DFT results

r2SCAN run on CaZn2Al2 (space group I4/mmm) finished: density = 3.93 g/cm³, signed distance to the hull of all other phases (positive above) = -38 meV/atom, crystal binding energy relative to isolated atoms = 2.78 eV atom⁻¹, density of states at the Fermi level = 0.34 per eV per atom
r2SCAN+rVV10 run on Pb2SI2 (space group R-3m) finished: density = 6.64 g/cm³, crystal binding energy relative to isolated atoms = 3.13 eV atom⁻¹
r2SCAN run on LaSn (space group Cmcm) finished: density = 6.61 g/cm³, density of states at the Fermi level = 0.73 per eV per atom
r2SCAN+rVV10 run on In7N5 (space group P3m1) finished: density = 6.93 g/cm³, signed distance to the hull of all other phases (positive above) = 49 meV/atom, crystal binding energy relative to isolated atoms = 3.62 eV atom⁻¹, density of states at the Fermi level = 0.08 per eV per atom
r2SCAN run on ScPdZn (space group P-62m) finished: density = 7.03 g/cm³, signed distance to the hull of all other phases (positive above) = 30 meV/atom, crystal binding energy relative to isolated atoms = 3.91 eV atom⁻¹, density of states at the Fermi level = 0.75 per eV per atom
r2SCAN run on CaRhH3 (space group Pm-3m) finished: density = 5.05 g/cm³, signed distance to the hull of all other phases (positive above) = -14 meV/atom, crystal binding energy relative to isolated atoms = 3.56 eV atom⁻¹, density of states at the Fermi level = 0.17 per eV per atom
r2SCAN run on Sm2Ti2O7 (space group Fd-3m) finished: density = 6.31 g/cm³
r2SCAN run on La5ThIn2 (space group I4/mmm) finished: density = 7.46 g/cm³, signed distance to the hull of all other phases (positive above) = 47 meV/atom, crystal binding energy relative to isolated atoms = 4.13 eV atom⁻¹, density of states at the Fermi level = 1.55 per eV per atom
r2SCAN+rVV10 run on Sc2SbO2 (space group I4/mmm) finished: density = 4.95 g/cm³, signed distance to the hull of all other phases (positive above) = 55 meV/atom, crystal binding energy relative to isolated atoms = 6.24 eV atom⁻¹, density of states at the Fermi level = 0.11 per eV per atom
r2SCAN+rVV10 run on PbBi2HgTe4 (space group P3m1) finished: density = 8.04 g/cm³, signed distance to the hull of all other phases (positive above) = 37 meV/atom, crystal binding energy relative to isolated atoms = 2.62 eV atom⁻¹
vdW-DF-cx run on TaO2I (space group Cmcm) finished: density = 7.43 g/cm³
r2SCAN+rVV10 run on CaSnTe2 (space group P4/nmm) finished: density = 5.36 g/cm³, signed distance to the hull of all other phases (positive above) = 19 meV/atom, crystal binding energy relative to isolated atoms = 3.76 eV atom⁻¹
PBEsol run on CsAu3 (space group R-3m) finished: density = 9.90 g/cm³, density of states at the Fermi level = 0.29 per eV per atom
r2SCAN run on CdBe(SCN)4 (space group C2) finished: density = 1.44 g/cm³, signed distance to the hull of all other phases (positive above) = 261 meV/atom, crystal binding energy relative to isolated atoms = 4.77 eV atom⁻¹
r2SCAN run on Au2Cd (space group Immm) finished: density = 15.31 g/cm³, signed distance to the hull of all other phases (positive above) = 13 meV/atom, crystal binding energy relative to isolated atoms = 2.80 eV atom⁻¹, density of states at the Fermi level = 0.28 per eV per atom
r2SCAN run on BaZnBe2O4 (space group P-62c) finished: density = 4.90 g/cm³, signed distance to the hull of all other phases (positive above) = 41 meV/atom, crystal binding energy relative to isolated atoms = 5.39 eV atom⁻¹
r2SCAN run on CaMgGe2O6 (space group R3) finished: density = 4.80 g/cm³, signed distance to the hull of all other phases (positive above) = 85 meV/atom, crystal binding energy relative to isolated atoms = 5.24 eV atom⁻¹
r2SCAN run on P2O5 (diphosphorus pentoxide) (space group P321) finished: density = 2.64 g/cm³, crystal binding energy relative to isolated atoms = 5.05 eV atom⁻¹ [experimental value: P2O5 (amorphous, glass): density = 2.382 g/cm³ (195 K); P4O10 (amorphous): cohesive energy = 1626.8 kcal/mol (298 K, thermochemical)]
r2SCAN run on BaGaSnH (space group P-3m1) finished: density = 5.58 g/cm³, signed distance to the hull of all other phases (positive above) = 15 meV/atom, crystal binding energy relative to isolated atoms = 3.23 eV atom⁻¹
r2SCAN run on La2MgSnO6 (space group R-3) finished: density = 6.66 g/cm³, signed distance to the hull of all other phases (positive above) = 14 meV/atom, crystal binding energy relative to isolated atoms = 6.05 eV atom⁻¹
r2SCAN+rVV10 run on KNaAsP2 (space group Fmmm) finished: density = 2.67 g/cm³, crystal binding energy relative to isolated atoms = 2.92 eV atom⁻¹
r2SCAN+rVV10 run on HfSe3 (hafnium triselenide) (space group P21/m) finished: density = 7.30 g/cm³, signed distance to the hull of all other phases (positive above) = -14 meV/atom, crystal binding energy relative to isolated atoms = 4.87 eV atom⁻¹
r2SCAN run on PaCl5 (protactinium pentachloride) (space group C2/m), treated as non-magnetic finished: density = 3.42 g/cm³, crystal binding energy relative to isolated atoms = 4.25 eV atom⁻¹ [experimental value: PaCl5 (monoclinic, C2/c): density = 3.74 g/cm³]
r2SCAN+rVV10 run on Cs3PSe4 (space group Pnma) finished: density = 4.23 g/cm³, signed distance to the hull of all other phases (positive above) = -46 meV/atom, crystal binding energy relative to isolated atoms = 3.19 eV atom⁻¹
r2SCAN run on NaBiTi2O6 (bismuth sodium titanate) (space group Amm2) finished: density = 5.89 g/cm³, crystal binding energy relative to isolated atoms = 5.63 eV atom⁻¹ [experimental value: Na0.5Bi0.5TiO3 (alloy, rhombohedral perovskite, R3c): density = 6.01 g/cm³ (ceramic, X-ray density, powder XRD Rietveld)]
r2SCAN+rVV10 run on tetragonal CsAgCl2 finished: density = 4.25 g/cm³, signed distance to the hull of all other phases (positive above) = -7 meV/atom, crystal binding energy relative to isolated atoms = 3.16 eV atom⁻¹
optB86b-vdW run on MgGa2As2S4 (space group R-3m) finished: density = 3.77 g/cm³, signed distance to the hull of all other phases (positive above) = 12 meV/atom
r2SCAN+rVV10 run on α-cadmium indium selenide finished: density = 5.46 g/cm³, signed distance to the hull of all other phases (positive above) = -21 meV/atom, crystal binding energy relative to isolated atoms = 3.20 eV atom⁻¹ [experimental value: density = 5.54 g/cm³ (direct experimental density, not x-ray)]
r2SCAN run on LuAlF6 (space group P42/mcm) finished: density = 6.02 g/cm³, signed distance to the hull of all other phases (positive above) = 75 meV/atom, crystal binding energy relative to isolated atoms = 5.70 eV atom⁻¹
r2SCAN run on K2MgTi5O12 (space group Amm2) finished: density = 3.32 g/cm³, signed distance to the hull of all other phases (positive above) = 11 meV/atom, crystal binding energy relative to isolated atoms = 6.18 eV atom⁻¹
r2SCAN+rVV10 run on RbAgCdAs4 (space group I-4m2) finished: density = 5.24 g/cm³, signed distance to the hull of all other phases (positive above) = 145 meV/atom, crystal binding energy relative to isolated atoms = 2.64 eV atom⁻¹, density of states at the Fermi level = 0.28 per eV per atom
r2SCAN run on SrPbAlNbO6 (space group P42/mmc) finished: density = 7.10 g/cm³, signed distance to the hull of all other phases (positive above) = 22 meV/atom, crystal binding energy relative to isolated atoms = 5.99 eV atom⁻¹